First-principles data

AuGaCl5 (space group C2/c) | r²SCAN+rVV10 | electronic density of states at the Fermi level N(EF): 0.059 per eV per atom
Ba2InAl4Ge3 (space group P-4m2) | r2SCAN | electronic density of states at the Fermi level N(EF): 0.34 per eV per atom
Y2IrIn (space group P4/mmm) | r2SCAN | electronic density of states at the Fermi level N(EF): 0.48 per eV per atom
Zr6MnSi2 (space group P-62m) | r2SCAN | electronic density of states at the Fermi level N(EF): 0.89 per eV per atom
La3Fe7Ga2 (space group R-3m) | r2SCAN | electronic density of states at the Fermi level N(EF): 0.61 per eV per atom
Ca2C2I (space group P-1) | r2SCAN | electronic density of states at the Fermi level N(EF): 0.24 per eV per atom
Sc2RhIrAl4 (space group Amm2) | r2SCAN | electronic density of states at the Fermi level N(EF): 0.58 per eV per atom
Zr4Zn3 (space group P6/mmm) | r2SCAN | electronic density of states at the Fermi level N(EF): 0.87 per eV per atom